| crystal | space group | case | method | remark | volume per atom [A^3/atom] |
|---|---|---|---|---|---|
| Sr6TeS4Se | C2/m | - | PET-OMat-S (machine-learned potential) | - | 30.1 |
| C12H12S4 | C2/m | at 4.5 GPa | rVV10 | - | 9.3 |
| Mn2Rh5Cu | I4/mmm | 8 GPa | PET-OMat-S (machine-learned potential) | not the ground state | 12.8 |
| Sc4Fe | I4/m | - | GGA-PBEsol | - | 20.1 |
| As2SeOBr2 | Pm | - | r2SCAN+rVV10 | - | 24.3 |
| Hf3Ti3CoSeS | P-6 | ε_biax = -1.6% in the (0001) plane | r2SCAN meta-GGA | - | 16.0 |
| C4Se6 | P2_1/c | - | rVV10 | - | 22.3 |
| Ta4Pt5Pd | P4/mmm | +4.5% axial strain in the [100] direction | r2SCAN+rVV10 | - | 16.1 |